Calculated properties

We ran HSE06 hybrid DFT on AlMo5 (Cmmm, orthorhombic) and found that its energy of formation is -0.05 eV/atom.
When ordered Cd0.8Hg0.2Te (R3m, rhombohedral) is calculated with r2SCAN meta-GGA (remark: without LO-TO splitting), the top optical phonon is 157 cm-1.
We ran rSCAN on Mg3Al (Pm-3m, cubic) and found that its volume is 20.7 Å³/atom.
When full-Heusler MnRh2Sb (Fm-3m, cubic) is calculated with DFT (PBEsol), the lowest optical phonon at the zone centre (negative if imaginary) is 83.11 cm⁻¹.
We ran HISS on Rh2CuAl (I4/mmm, tetragonal) (in the Pt2CuAl lattice) (remark: without LO-TO splitting) and found that its top optical phonon is 259 cm-1.
When AcCuF6 (C2/m, monoclinic) is calculated with DFT (PBEsol), the energy of formation is -2.77 eV/atom.
We ran DFT (PBEsol) on Al3P2As (I-4m2, tetragonal) (P = 3 GPa) and found that its lowest optical phonon at the zone centre (negative if imaginary) is 95.27 cm⁻¹, its mean lattice thermal conductivity at 300 K is 40.84 W/(m K), its lattice thermal conductivity across the c axis at 300 K is 45.59 W/(m K) and its mean lattice thermal conductivity at 300 K with a single isotope of each element is 40.84 W/(m K).
When In2Ga2Sb3As (C2) is calculated with HSE06 hybrid DFT, the energy of formation is -0.26 eV/atom.
When ordered CGe0.5Si4.5 (P3m1, trigonal) is calculated with PET-MAD-S 1.6 (machine-learned potential), the shear modulus (Hill average) is 64.47 GPa, the Young's modulus (Hill average) is 159.9 GPa, the elastic constant C11 is 175.1 GPa, the elastic constant C12 is 53.82 GPa, the elastic constant C13 is 52.92 GPa and the elastic constant C33 is 268.2 GPa.
We ran HSE06 hybrid DFT on PtCu3 (R-3m, rhombohedral) (in the PtNi3 lattice) and found that its calculated band gap is 0.00 eV. Experimentally, unstrained PtCu3 (disordered fcc (A1), Fm-3m) has a band gap of 0 eV (metallic, no gap).
We ran DFT (PBEsol) on Ba3Al2WO9 (P-3m1) and found that its lowest optical phonon at the zone centre (negative if imaginary) is 106.5 cm⁻¹, its mean electronic relative permittivity is 4.811, its mean lattice thermal conductivity at 300 K is 5.489 W/(m K), its lattice thermal conductivity across the c axis at 300 K is 5.274 W/(m K), its lattice thermal conductivity along the c axis at 300 K is 5.921 W/(m K) and its mean lattice thermal conductivity at 300 K with a single isotope of each element is 5.505 W/(m K).
We ran r²SCAN+D3(BJ)-ATM+SOC on ZrWSi (P-62m) and found that its calculated band gap is 0.00 eV.